r²SCAN predicts that Mg replacing Hf adjacent to Sr replacing Hf in HfO$_{2}$ (space group No. 29) (remark: the host may rearrange around Mg_Hf–Sr_Hf(-2)) has a metastable trap level E$_{t}$ − E$_{v}$ (-/2-) of 0.47 eV and a metastable trap level E$_{t}$ − E$_{v}$ (2-/3-) of 1.22 eV.

r²SCAN predicts that Ca on Zr's site next to Sr on Zr's site in monoclinic ZrO2 (space group P21/c) has a metastable trap level E$_{t}$ − E$_{v}$ (3-/4-) of 1.13 eV.

r²SCAN gives La replacing Hf adjacent to Sc replacing Hf in ordered Hf$_{0.5}$Zr$_{0.5}$O$_{2}$ (space group No. 7) (alloy in an ordered configuration) (remark: the host may rearrange around La_Hf–Sc_Hf(0)) a metastable trap level E$_{t}$ − E$_{v}$ (0/-) of 0.56 eV.